DFT results

When the second transition state in the aqueous cleavage of the In-O bond of In(OH)2(H2O)-OZn(OH)(H2O)2 (a cluster model of an oxide of In, Ga, Zn or Sn, such as IGZO or ITO) by oxalic acid (3 further explicit waters, etchant at 1 mol/L, a path on which the metal first binds the new group; at this point: In-O forms) is calculated with ωB97M-V/SMD//B3LYP-D4, the WBI of the In–O bond to the leaving group is 0.46 and the In-O Wiberg bond order (forming bond) is 0.08.
When the first transition state in the aqueous cleavage of the In-O bond of In(OH)2(H2O)-OSi(OH)3 (a cluster model of a silicate of In) by H2O2 (keeping its O-O bond) (3 further explicit waters, etchant at 1 mol/L, a path on which the metal first binds the new group; at this point: In-O forms) is calculated with ωB97M-V/SMD//B3LYP-D4, the WBI of the In–O bond to the leaving group is 0.43, the charge of the central In in Knizia's intrinsic atomic orbital scheme is 1.59 e, the net atomic charge of the leaving O from IAO population analysis is -1.05 e and the In-O Wiberg bond order (forming bond) is 0.08.